DFT results

When Mn$_{4}$V$_{3}$Ge (#166) is calculated with r2SCAN meta-GGA (remark: doubtful), the formation energy is -0.3 eV per atom.

We ran revTPSS on PtRhV$_{4}$ (#216) ((001) in-plane biaxial strain of +3.6%) and found that its calculated band gap is 0.0 eV.

We ran TM on Zn5CdSiO8 (Immm) (remark: doubtful: it includes the strain energy of another functional's geometry) and found that its formation energy is -1.6 eV per atom.

When TiCo4Ge3 (I4/mmm) (-1.2% biaxial strain in the (001) plane) is calculated with GGA-PBEsol, the strain normal to the (001) plane is 2.298 %.

When Pt$_{7}$Rh$_{2}$ (#69) is calculated with PET-OMat-S (machine-learned potential), the lowest optical phonon at the zone centre (negative if imaginary) is 90.65 cm⁻¹.

We ran HSE06 hybrid DFT on InTi$_{3}$ (#123) and found that its calculated band gap is 0.0 eV.

We ran AM05 on AgWSr$_{2}$O$_{6}$ (#12) (uniaxial [001] strain of +3.6%) and found that its calculated band gap is 0.0 eV.

We ran HSE06 hybrid DFT on ordered InP$_{0.4}$As$_{0.6}$ (#119) ((110) in-plane biaxial strain of +1.6%) and found that its strain normal to the (110) plane is -1.797 %.

We ran DFT-LDA on K$_{3}$SiH$_{7}$ (#127) and found that its hole mass (harmonic mean over directions) is 1.835 m_e.

We ran r2SCAN+D3(BJ) on C$_{10}$H$_{10}$CuN$_{2}$S$_{8}$ (#2) and found that its volume is 13 Å³ per atom.

When Ga3NP2 (P3m1) is calculated with r2SCAN meta-GGA, the lattice constant a is 3.649 Å, the lattice constant c is 8.955 Å, the density is 4.585 g/cm³ and the mean distance to the nearest neighbour is 2.158 Å.

When Ru$_{4}$Ag$_{3}$ (#166) ((0001) in-plane biaxial strain of +2%) is calculated with r2SCAN meta-GGA, the strain normal to the (0001) plane is -1.296 %.

When CaLaCu2Pb2 (P-3m1) is calculated with HSE06 hybrid DFT, the formation energy is -0.5 eV per atom.

When RhScBaO$_{6}$ (#163) ((0001) in-plane biaxial strain of -1%) is calculated with r2SCAN meta-GGA, the volume is 15 Å³ per atom.

We ran rev-vdW-DF2 on Pb$_{2}$Se$_{3}$ (#167) ((0001) in-plane biaxial strain of +0.5%) and found that its volume is 31 Å³ per atom.

When Al$_{2}$Ag$_{2}$Co (#44) is calculated with DFT-LDA, the density of states within about 0.2 eV of the Fermi level is 0.428 states/eV per atom.

When TiVCrN3 (P3m1) is calculated with GGA-PBEsol, the lattice constant a is 2.941 Å, the lattice constant c is 7.026 Å, the density is 6.082 g/cm³ and the mean distance to the nearest neighbour is 2.047 Å.

We ran GGA-PBEsol on EuAg (Pnma) and found that its longitudinal speed of sound in a polycrystal is 2.831 km/s, its transverse speed of sound in a polycrystal is 1.476 km/s and its elastic Debye temperature is 163.8 K.

We ran r2SCAN meta-GGA on WO3 (P-421m) (-2.4% uniaxial strain along [001], other dimensions held) (remark: doubtful) and found that its mean electron effective mass is 0.39 electron masses. When unstrained WO3 (P21/c) is measured, the electron mass is 0.9 m_e (298 K, approximate value).

When AlSc$_{3}$YN$_{5}$ (#44) is calculated with r2SCAN meta-GGA (remark: doubtful), the mean electron effective mass is 0.30 electron masses.

We ran DD-r2SCANH on C2H6N10O2 (P-1) and found that its calculated smallest direct gap is 6.516 eV.

When CoCa$_{2}$PO$_{6}$ (#225) is calculated with PBEsol+DMFT, the largest lasting moment of a d shell in the paramagnet is 3.683 μB and the largest instantaneous moment of a d shell is 3.719 μB.

When NpSi (#11) (under biaxial strain of +4.5% in the (100) plane, other dimensions fixed) is calculated with DFT-LDA, the net magnetic moment is 0.0 μB per atom.

When Cu$_{2}$PbSrAs$_{2}$ (#164) is calculated with PET-MAD-S 1.6 (machine-learned potential) (remark: without LO-TO splitting), the highest zone-center phonon frequency is 194 cm⁻¹.

When AgPt$_{2}$La$_{3}$Mg$_{3}$ (#189) is calculated with OFR2, the density of states within about 0.2 eV of the Fermi level is 0.766 states/eV per atom.

When ordered Hf$_{0.5}$Zr$_{0.5}$B$_{2}$ (#191) (under biaxial strain of -3% in the (10-10) plane, other dimensions fixed) is calculated with HISS, the density of states within about 0.2 eV of the Fermi level is 0.082 states/eV per atom, the energy relative to the unstrained cell is 42.24 meV/atom and the mean in-plane stress, positive in tension is -24.23 GPa.

When InPd$_{6}$Gd$_{2}$ (#164) is calculated with PBEsol+DMFT, the largest lasting moment of a d shell in the paramagnet is 0.000 μB, the largest instantaneous moment of a d shell is 0.692 μB and the mass enhancement of the quasiparticles is 1.013.

We ran r2SCAN meta-GGA on Hg$_{3}$AsI$_{3}$ (#6) and found that its mean electron effective mass is 0.08 electron masses.

We ran HSE06 hybrid DFT on Pb$_{3}$Sr$_{2}$O$_{8}$ (#12) (fixed Sr$_{2}$Sn$_{3}$O$_{8}$ cell) and found that its calculated smallest direct gap is 3.156 eV.

We ran PBEsol+DMFT on Fe7Pt (I4/mmm) and found that its largest lasting moment of a d shell in the paramagnet is 2.230 μB and its largest instantaneous moment of a d shell is 2.589 μB.

When PbSnBe$_{2}$PAs$_{3}$ (#1) is calculated with N12 (remark: doubtful: it includes the strain energy of another functional's geometry), the formation energy is 0.0 eV per atom.

When Pd$_{6}$AlHf (#123) is calculated with PET-OMat-S (machine-learned potential), the elastic constant C44 is 92.65 GPa, the Poisson's ratio (Hill average) is 0.322, the longitudinal speed of sound in a polycrystal is 4.752 km/s, the transverse speed of sound in a polycrystal is 2.437 km/s and the elastic Debye temperature is 325.9 K.